Calculated properties

[harmonic transition-state theory on optB88-vdW//rev-vdW-DF2] bond scission of adsorbed NH3 that gives NH2* and H* on molybdenum (111) (remark: the same calculation in rev-vdW-DF2 missed its lab check on barriers): log₁₀ of the forward rate constant kf (s⁻¹) at 200 °C = 4.9, log₁₀ of the forward rate constant kf (s⁻¹) at 300 °C = 6.2, log₁₀ of the forward rate constant kf (s⁻¹) at 400 °C = 7.0, log10 of the reverse rate coefficient in s⁻¹ per surface site at 300 °C, for unit coverages of the reacting species = -0.5, log10 of the reactive sticking coefficient at 300 °C = -0.3